Calculated properties

Sb₂AsS₂ (#12) was studied in DFT-LDA, where its density of states within about 0.2 eV of the Fermi level equals 0.034 states/eV per atom.